Calculated properties

| Formula | Space group | Case | Theory | Result |
|---|---|---|---|---|
| ZrOS (zirconium oxysulfide) | P2₁3 | (111) facet, 3 S termination above 3 Zr and, on the other side, 3 O termination above Zr | DFT (r2SCAN) | mean specific surface energy 0.85 J m-2; mean direction-averaged surface stress (tensile positive) 2.8 N/m |
| half-Heusler SnPtZr(111) surface | - | Sn termination above Pt and, on the other side, Zr termination above Pt | DFT (r2SCAN) | mean specific surface energy 1.71 J m-2; lowest empty surface level below the bottom of the conduction band 0.45 eV; mean direction-averaged surface stress (tensile positive) 0.4 N/m |